Computed values

r2SCAN+rVV10 run on polar orthorhombic (Pca21) HfO₂ with Ca on 3.12% of the cation sites and compensating vacancies on 1.56% of the O sites, (001) thin film under +3% biaxial strain, one quasirandom Hf₃₁CaO₆₃ supercell finished: effective coordination number of Ca = 5.9, average bond length of Ca = 2.330 Å, effective coordination number of Hf = 6.4, average bond length of Hf = 2.139 Å, effective coordination number of O = 3.3, average bond length of O = 2.143 Å
r2SCAN+rVV10 run on monoclinic (P21/c) ZrO2 with Ca on 3.12% of the cation sites and compensating vacancies on 1.56% of the O sites, clamped to the polar phase's (001) plane at +3% biaxial strain, in its own lowest orientation, one quasi-random Zr31CaO63 cell finished: effective coordination number of Ca = 5.9, average bond length of Ca = 2.285 Å, effective coordination number of Zr = 6.6, average bond length of Zr = 2.143 Å, effective coordination number of O = 3.4, average bond length of O = 2.148 Å